| Compound | Symmetry | Functional | Result |
|---|---|---|---|
| Sr2Pd2Bi3 | Cmcm | r2SCAN+rVV10 | ε′(633 nm) -3.9; imaginary relative permittivity (2nk) at 633 nm 13 |
| La3Ru2Ge4 | C2/m | r2SCAN meta-GGA | G 40.4 GPa; E-modulus 105 GPa; transverse contraction ratio 0.30; volumetric mass density 7.49 g/cc; bulk modulus 89.1 GPa; AU 1.0 |
| Ba3RhCu | P2_1/m | r2SCAN meta-GGA | closest Rh–Cu contact distance 2.51 Å; closest Ba–Rh contact distance 3.02 Å; closest Ba–Cu contact distance 3.21 Å |
| Lu2Zn17 | P6_3/mmc | r2SCAN meta-GGA | Lu 5d contribution to N(EF) in states per eV per Lu atom 0.78; Lu 4f contribution to N(EF) in states per eV per Lu atom 0.001; Zn 3d contribution to N(EF) in states per eV per Zn atom 0.007 |
| PuIBrF | R3m | r2SCAN+rVV10 | spin splitting between the valence band edges 1.02 eV; opposite-spin conduction band edge above the CBM 1.53 eV |
| C12H16CuN2O8 | P-1 | r2SCAN+rVV10 shifted to the HSE06 gap | static refractive index n(0) 1.67; electronic contribution to the dielectric constant 2.78; index of refraction at 589 nm 1.69; optical anisotropy Δn in the long-wavelength limit 0.288; optical anisotropy Δn (589 nm) 0.307; Abbe number (νd) 45 |
| Ca3Pt9SiB2 | P-3m1 | r2SCAN meta-GGA | unscreened free-carrier plasma energy ħω_p 3.53 eV; lowest principal unscreened plasma frequency 3.42 eV; lowest plasmon excitation energy 12.72 eV; solar energy absorption of an opaque layer 44 %; visible transmittance T_vis at a film thickness of 10 nm 19 %; spectral width of the indefinite-permittivity range 0.00 eV |
| Ag2Ge3Br8 | C2/m | r2SCAN + spin-orbit coupling | SOC-induced valence-band spin splitting 0.00 meV; k-linear spin-splitting coefficient of the valence band 0.00 eV Å; SOC-induced conduction-band spin splitting 0.00 meV; spin-splitting coefficient α for conduction electrons 0.00 eV Å |
| orthorhombic NaBF4 | - | r2SCAN shifted to the HSE06 gap | direct absorption onset at α = 1 μm⁻¹ 11.16 eV; calculated offset of the absorption onset above the band gap 0.62 eV; direct absorption onset at α = 10 μm⁻¹ 11.61 eV; optical absorption coefficient for vertical transitions at a wavelength of 589 nm 0.00 per μm; ideal solar cell efficiency for a 0.5 μm thick absorber with direct absorption only 0.0 % |
| NiRu3Ga4 | Pmmm | r2SCAN meta-GGA | ⟨ε2^inter⟩ (800–2500 nm) 23 |
| Ti2MoGa | P4/mmm | r2SCAN meta-GGA | atomic volume 15.7 Å3/atom |
| Ac2TeS2 | P-3m1 | r2SCAN+rVV10 | effective mass of electrons 0.61 m0 |